First-principles data

[LDA] Ca3Hf2TaN6 (C2/m), Sn substituting for Hf, 1 in 6: DOS within ~0.4 eV of E_F = 0.169 states/eV per atom